First-principles data

Within DFT (PBEsol), substitutional Al on Ta sites at the (11-22) twin boundary of WC-type TaN (solute concentration at the boundary of 1 atom/0.84 nm²) (remark: not checked against measurements; the solute relaxes over 1 Å off that site) is found to have a segregation energy at the most stable site, relative to a substitutional site in bulk TaN (negative = favorable segregation) of -1.34 eV.